According to DFT-r2SCAN, the (110) surface of Cd2SeTe (Pmc21) (11.5 Å film) has an ionization potential of 5.73 eV.
At the DFT-PBEsol level, the (10-11) facet of ScPd₃Au₃ (No. 148) (t_film = 11.8 Å) shows a work function φ of 4.77 eV.
At the DFT-PBEsol level, a (100) film of CaAuZn3 (about 8 Å thick, with Pt for the outermost Au) (remark: doubtful) shows a density of states within about 0.2 eV of the Fermi energy of 0.344 states/eV per atom.
At the DFT-r2SCAN level, the (100) facet of Ca₂Cu₃O₅ (No. 65) (t_film = 5.8 Å) shows a γ_surf of 1.21 J m-2.
According to DFT-r2SCAN, Ga₂GeBi (No. 122) has an enthalpy of formation of 0.06 eV atom⁻¹.
According to DFT-HSE06, neutral interstitial H (Hᵢ) in ordered Sr₀.₂₅Ca₀.₇₅Au (No. 123) (32-atom simulation cell) has a density of states within about 0.4 eV of the Fermi energy of 0.503 states/eV per atom.
At the DFT-PBEsol level, neutral interstitial Mn (Mnᵢ) in RaMnN₃ (No. 63) (relative to the pure elements, supercell of 30 atoms) shows a defect formation enthalpy ΔHf of 2.61 eV.
According to SevenNet-0 (machine-learned potential), Ga substituting for Ge (GaGe) in PdGeS₃ (No. 12) (1 in every 6 substituted) (remark: doubtful: it includes the strain energy of another functional's geometry) has a substitution energy E_sub of -0.29 eV.